DFT results

r2SCAN run on potassium chromium neptunium sulfide (K2Cr2NpS6) [C2/m] finished: minimum chromium–sulfur bond distance d_min = 2.45 angstrom, minimum neptunium–sulfur bond distance d_min = 2.68 angstrom, minimum potassium–sulfur bond distance d_min = 3.12 angstrom
r2SCAN run on Zn6InGa12 [R-3m] finished: minimum zinc–gallium bond distance d_min = 2.68 angstrom, minimum indium–gallium bond distance d_min = 2.85 angstrom
r2SCAN run on Ti3Mn4Si4 [Immm] finished: minimum manganese–silicon bond distance d_min = 2.32 angstrom, minimum titanium–silicon bond distance d_min = 2.62 angstrom
r2SCAN run on intermetallic CaAu2ZnGa2 [P-3m1] finished: minimum gold–gallium bond distance d_min = 2.53 angstrom, minimum gold–zinc bond distance d_min = 2.86 angstrom, minimum calcium–gallium bond distance d_min = 3.22 angstrom
r2SCAN run on barium magnesium silicide (BaMg2Si2) [P4/nmm] finished: Si–Si nearest-neighbor distance = 2.44 angstrom, minimum magnesium–silicon bond distance d_min = 2.71 angstrom, minimum barium–silicon bond distance d_min = 3.48 angstrom, minimum barium–magnesium bond distance d_min = 3.52 angstrom
r²SCAN+rVV10 run on C6H4Cl3N [P2_1] finished: minimum hydrogen–nitrogen bond distance d_min = 1.01 angstrom, minimum carbon–hydrogen bond distance d_min = 1.08 angstrom, minimum carbon–nitrogen bond distance d_min = 1.37 angstrom, C–C nearest-neighbor distance = 1.38 angstrom, minimum carbon–chlorine bond distance d_min = 1.73 angstrom
r2SCAN run on americium niobium oxide (Am3NbO6) [P2_1/c] finished: minimum niobium–oxygen bond distance d_min = 2.01 angstrom, minimum americium–oxygen bond distance d_min = 2.35 angstrom
r2SCAN run on scandium molybdenum phosphide (ScMo13P9) [P-6m2] finished: minimum molybdenum–phosphorus bond distance d_min = 2.38 angstrom, minimum scandium–phosphorus bond distance d_min = 2.84 angstrom
r2SCAN run on Ca5P3 [P63/mcm] finished: minimum calcium–phosphorus bond distance d_min = 2.84 angstrom
r²SCAN+U run on Fr2LiMoF6 [Fm-3m] finished: minimum molybdenum–fluorine bond distance d_min = 2.09 angstrom, minimum lithium–fluorine bond distance d_min = 2.32 angstrom, minimum francium–fluorine bond distance d_min = 3.12 angstrom
r²SCAN+rVV10 run on NbCsBr3Cl3 [R3m] finished: minimum niobium–chlorine bond distance d_min = 2.37 angstrom, minimum niobium–bromine bond distance d_min = 2.53 angstrom, minimum cesium–chlorine bond distance d_min = 3.65 angstrom
r2SCAN run on Nb6WIn [Pm-3] finished: Nb–Nb nearest-neighbor distance = 2.53 angstrom, minimum niobium–tungsten bond distance d_min = 2.91 angstrom, minimum niobium–indium bond distance d_min = 2.96 angstrom
r2SCAN run on lanthanum copper zinc oxide (La2CuZnO6) [R-3] finished: minimum copper–oxygen bond distance d_min = 1.93 angstrom, minimum zinc–oxygen bond distance d_min = 2.01 angstrom, minimum lanthanum–oxygen bond distance d_min = 2.44 angstrom
r2SCAN run on intermetallic Zr3Rh2PdZn3 [P-62m] finished: minimum palladium–zinc bond distance d_min = 2.56 angstrom, minimum rhodium–zinc bond distance d_min = 2.66 angstrom, minimum zirconium–rhodium bond distance d_min = 2.77 angstrom
r2SCAN run on scandium nitride (Sc2N) [I4_1/amd] finished: minimum scandium–nitrogen bond distance d_min = 2.23 angstrom
r2SCAN run on intermetallic Ti8Sn [I4/mmm] finished: Ti–Ti nearest-neighbor distance = 2.82 angstrom, minimum titanium–tin bond distance d_min = 2.94 angstrom
r²SCAN+rVV10 run on Ba4AgGa [P4/mmm] finished: minimum barium–gallium bond distance d_min = 3.46 angstrom, minimum barium–silver bond distance d_min = 3.49 angstrom
r²SCAN+U+rVV10 run on MoCs2Br2Cl4 [I4/mmm] finished: minimum molybdenum–chlorine bond distance d_min = 2.39 angstrom, minimum molybdenum–bromine bond distance d_min = 2.59 angstrom, minimum cesium–bromine bond distance d_min = 3.66 angstrom
r2SCAN run on Y2TaRu5B2 [P4/mbm] finished: minimum ruthenium–boron bond distance d_min = 2.25 angstrom, minimum tantalum–ruthenium bond distance d_min = 2.70 angstrom, minimum yttrium–boron bond distance d_min = 2.79 angstrom
r²SCAN+rVV10 run on chalcopyrite MgGeSb2 finished: minimum germanium–antimony bond distance d_min = 2.64 angstrom, minimum magnesium–antimony bond distance d_min = 2.81 angstrom
r²SCAN+rVV10 run on PaTe2I2 [C2/m] finished: Te–Te nearest-neighbor distance = 2.76 angstrom, minimum protactinium–iodine bond distance d_min = 3.13 angstrom
r2SCAN run on intermetallic CaAg2In [Fm-3m] finished: minimum silver–indium bond distance d_min = 3.03 angstrom, minimum calcium–silver bond distance d_min = 3.03 angstrom
r2SCAN run on Sr8Ca [I4/mmm] finished: Sr–Sr nearest-neighbor distance = 4.22 angstrom, minimum strontium–calcium bond distance d_min = 4.24 angstrom
r²SCAN+rVV10 run on rubidium potassium plutonium bromide (Rb2KPuBr6) [P2_1/c] finished: minimum plutonium–bromine bond distance d_min = 2.85 angstrom, minimum potassium–bromine bond distance d_min = 3.16 angstrom, minimum rubidium–bromine bond distance d_min = 3.39 angstrom
r²SCAN+rVV10 run on thallium gold iodide (TlAuI3) [C2/m] finished: minimum gold–iodine bond distance d_min = 2.60 angstrom, minimum thallium–iodine bond distance d_min = 3.45 angstrom
r2SCAN run on ordered Cs0.5Li0.5NH2SO3 [P-1] finished: minimum nitrogen–hydrogen bond distance d_min = 1.02 angstrom, minimum sulfur–oxygen bond distance d_min = 1.45 angstrom, minimum lithium–oxygen bond distance d_min = 1.92 angstrom, minimum cesium–oxygen bond distance d_min = 3.13 angstrom
r2SCAN run on intermetallic NiZnGa4 [I4/mcm] finished: minimum nickel–zinc bond distance d_min = 2.44 angstrom, minimum nickel–gallium bond distance d_min = 2.55 angstrom
r²SCAN+rVV10 run on C12H18Cl3NO2Si2Ti [P-1] finished: minimum hydrogen–carbon bond distance d_min = 1.08 angstrom, minimum carbon–oxygen bond distance d_min = 1.35 angstrom, C–C nearest-neighbor distance = 1.36 angstrom, minimum nitrogen–silicon bond distance d_min = 1.77 angstrom, minimum nitrogen–titanium bond distance d_min = 1.84 angstrom, minimum titanium–chlorine bond distance d_min = 2.21 angstrom
r2SCAN run on intermetallic Mn2NiPt5 [Pbam] finished: minimum manganese–platinum bond distance d_min = 2.67 angstrom, minimum nickel–platinum bond distance d_min = 2.67 angstrom
r2SCAN run on intermetallic Mg6In2Sn [P4_2/mnm] finished: minimum magnesium–tin bond distance d_min = 3.06 angstrom, minimum magnesium–indium bond distance d_min = 3.10 angstrom
r2SCAN run on intermetallic ScZnGa5 [P4/mmm] finished: minimum zinc–gallium bond distance d_min = 2.57 angstrom, Ga–Ga nearest-neighbor distance = 2.82 angstrom, minimum scandium–gallium bond distance d_min = 2.89 angstrom
r²SCAN+rVV10 run on KNa2BiBr6 [R3] finished: minimum bismuth–bromine bond distance d_min = 2.85 angstrom, minimum sodium–bromine bond distance d_min = 2.90 angstrom, minimum potassium–bromine bond distance d_min = 3.17 angstrom